amorphous InGaZnO4 of low density (5.53 g/cm³), O atom (bonded to 2 In, 1 Ga and 1 Zn; 2.96 Å from the defect) at interstitial H (charge -1; as H on metal; nearest metals In at 1.9 Å, In at 2.3 Å, Ga at 3.2 Å, In at 3.2 Å and In at 3.3 Å)
functional: LAK on r2SCAN geometries
remark: such values missed their lab check; a learned potential made the glass; usually not the lowest form at this charge
C_Q(¹⁷O): -1.96 MHz